MoSTe, 2D form, +1% in-plane biaxial strain
functional: Stillinger-Weber (force field)
strain energy: 1.961 meV atom⁻¹
mean in-plane stress (σxx + σyy)/2 (negative in compression): 0.938 N/m

NdMg (space group P4/mmm), biaxial ε∥ = +2%, (001) plane
functional: PBEsol
net spin moment: 0.0 μB per atom

Ge2Sn5C (space group Pm)
functional: PBEsol
remark: doubtful: it includes the strain energy of another functional's geometry
heat of formation: 0.4 eV/atom

KLaSiS4 (space group P21/m), +1.2% biaxial strain in the (001) plane
functional: r²SCAN
calculated direct gap Eg,dir: 3.229 eV

Ge3BiSb5Te12, 2D form
functional: r²SCAN
VBM depth below vacuum: 5.1 eV

La2CoAlO6 (space group P4/mmm)
functional: PBEsol
remark: doubtful
net spin moment: 0.1 μB per atom

BiPtY (space group F-43m), uniaxial strain ∥ [001]: +1.6%, transverse dimensions constant
functional: LDA
remark: without LO-TO splitting
highest phonon wavenumber at q = 0 (without LO–TO splitting): 167 cm⁻¹

Mg3PbS4 (space group R3m), under an applied pressure of 3 GPa
functional: PBE
cell length a: 4.003 Å
length of lattice vector c: 42.12 Å
mass per unit volume: 3.481 g/cm³
average nearest-neighbour interatomic distance: 2.469 Å
shortest center-to-vertex distance in the Pb coordination polyhedron: 2.741 Å
distance from Pb to its farthest first-shell neighbor: 2.988 Å

Li2S (space group Fm-3m), under an applied pressure of 4 GPa
functional: PBE
calculated direct gap Eg,dir: 4.700 eV

In2GaAlO6 (space group P-6m2), +2% biaxial strain in the (0001) plane, other dimensions held
functional: PBE+D3
calculated direct gap Eg,dir: 1.643 eV

ordered Sn0.25Ge0.125Si0.625 (space group Cm)
functional: PBE
heat of formation: 0.1 eV/atom

CdPbS2O6 (space group Pm), fixed PbCdSe2O6 cell
functional: PBEsol
calculated E_gap: 2.3 eV